Calculated properties

## GeSi2N4 (P21/m, No. 11)
RPBE+D3 results
remark: doubtful: it includes the strain energy of another functional's geometry
formation energy: -0.68 eV/atom

## CdI2-type PtO2, sheet, 3-layer stack
HSE06@PBE results
CBM depth below vacuum: 5.17 eV

## Ni6CdHg2Pb3 (P-6m2)
DFT (PBE) results
formation energy: 0.06 eV/atom

## Na2TaNbO6 (Fm-3m, No. 225)
DFT (PBEsol) results
bulk modulus B: 201 GPa

## WMoO6 (Pmc21, No. 26), sheet, number of layers: 1
HSE06@PBE results
computed lowest direct bandgap: 3.781 eV

## Be3ZnO4 (Amm2)
HSE03 results
computed band gap: 5.25 eV

## H4SnN2F2 (C2/m, No. 12), sheet, 2-layer stack
HSE06@PBE results
CBM depth below vacuum: 2.00 eV

## MgAl2H8 (P-3m1, No. 164), sheet, 2-layer stack
HSEsol results
computed lowest direct bandgap: 6.051 eV

## D022 VNi3 (100) surface, 5.3 Å thick film
DFT (r2SCAN) results
specific surface energy: 3.03 J/m2

## MoSiC2 (P63mc, No. 186)
DFT (PBE) results
lowest zone-center optical phonon frequency (negative if imaginary): 79.71 cm-1

## In6PSb5 (P-3m1, No. 164)
PET-OMAD-S (machine-learned potential) results
modulus of rigidity (Hill average): 16.89 GPa
aggregate Young's modulus Y (VRH): 45.95 GPa
stiffness matrix element C11: 81.34 GPa
stiffness matrix element C12: 34.35 GPa
stiffness matrix element C13: 48.09 GPa
stiffness matrix element C33: 69.69 GPa

## ScHfSi (P63/mmc, No. 194)
DFT (PBEsol) results
formation energy: -0.55 eV/atom

## MgSiO3 (C2/m), (001) surface, 16.7 Å film
DFT (r2SCAN) results
specific surface energy: 1.69 J/m2

## 4H-SiC (10-10) surface (P63mc, No. 186), slab thickness 10.7 Å, H-passivated
DFT (r2SCAN) results
surface energy referenced to the bulk and molecular H2: -0.011 J/m2

## VCoAg (Imm2)
DFT (PBE) results
remark: doubtful
volume: 13.9 Å^3/atom

## MnFePtCo (110) surface (P4mm, No. 99), 6.1 Å thick film
DFT (PBE) results
computed band gap: 0.00 eV

## NbSi3C4 (P3m1), P substituting for C (site 2 of 4), 1 in 16
PET-OMat-S (machine-learned potential) results
ΔE_sub: 0.17 eV

## TiNb2TaC4 (P2/m, No. 10), neutral v_Ta defect, 32-atom supercell, referenced to the pure elements
DFT (r2SCAN) results
formation energy: 5.42 eV

## CoAgCu2Al6 (P3m1), Mg substituting for Cu (next to 3 Ag and 8 Al), 1 in 6
DFT (PBEsol) results
average DOS within approximately ±0.4 eV of the Fermi level: 0.260 states/eV per atom

## TiMoN2 (10-10) surface (P-3m1, No. 164), 4.9 Å thick film
rVV10 results
E_vac − EF: 4.52 eV

## Fe2Co (010) surface (Fmmm, No. 69), 9.9 Å thick film
DFT (r2SCAN) results
remark: doubtful: it includes the strain energy of another functional's geometry
specific surface energy: 2.56 J/m2

## BiTaSe4, sheet
DFT (PBE) results
E_vac − EF: 5.38 eV

## NaNbSeS (11-20) surface (P-6m2, No. 187), 3.4 Å thick film
DFT-LDA results
remark: doubtful
E_vac − EF: 4.21 eV

## TlBiSSe (100) surface (C2/m, No. 12), 7.5 Å thick film
DFT (PBE) results
specific surface energy: 0.15 J/m2